Computed values

Q: What does DFT (r2SCAN) give for Sc4AgIn (C2/m)?
A: The (ρλ)_max (worst transport axis) is 37.7 ×10⁻¹⁶ Ω m² and the transport spin polarization Pt is -18 %.

Q: What does DFT (r2SCAN) give for Ba2Al7Sn (P-4m2)?
A: The (ρλ)_max (worst transport axis) is 109 ×10⁻¹⁶ Ω m².

Task: estimate the DFT (r2SCAN) result for Rh4ZnIn3 (P4/mmm).
Answer: (ρλ)_max (worst transport axis) 25.3 ×10⁻¹⁶ Ω m²

Task: estimate the r²SCAN+rVV10 result for ScGe3Te6 (P21/m).
Answer: (ρλ)_max (worst transport axis) 628 ×10⁻¹⁶ Ω m²

Task: estimate the DFT (r2SCAN) result for Ca3Ag2In4 (C2/m).
Answer: (ρλ)_max (worst transport axis) 37.6 ×10⁻¹⁶ Ω m²

Q: What does DFT (r2SCAN) give for La4Sn2As (I-42d)?
A: The (ρλ)_max (worst transport axis) is 73.7 ×10⁻¹⁶ Ω m² and the transport spin polarization Pt is 57 %.

Q: What does DFT (r2SCAN) give for RhPt3In (Cmcm)?
A: The (ρλ)_max (worst transport axis) is 44.2 ×10⁻¹⁶ Ω m².

Task: estimate the DFT (r2SCAN) result for SrNi2B2 (Cmcm).
Answer: (ρλ)_max (worst transport axis) 124 ×10⁻¹⁶ Ω m²